Calculated properties

We ran DFT (r2SCAN) on Li6Sn2O7 [C2/c] and found that its ρ is 4.34 g/cm^3, its energy above the lowest-energy combination of other phases is 3 meV atom⁻¹ and its atomization energy per atom is 4.42 eV/atom.
When Sr3RhSn3 [Imm2, #44] is calculated with DFT (r2SCAN), the atomic volume is 32 Å³/atom.